DFT results

Within PBE, AsIn3P2 [P3m1] is found to have a bulk modulus B_0 of 54 GPa.
Within MACE-MPA-0+D3(BJ) (machine-learned potential), Cd2S3Se2Zn3 [R3m] is found to have a bulk modulus B_0 of 61 GPa.
Within PBEsol, O6PtSr2Te [I4/m] is found to have a mean atomic volume of 13.4 Å³/atom.
Within HSE06, As5In6P [P3m1] (-1.2% biaxial strain in the (0001) plane) is found to have a computed E_g^dir of 0.549 eV.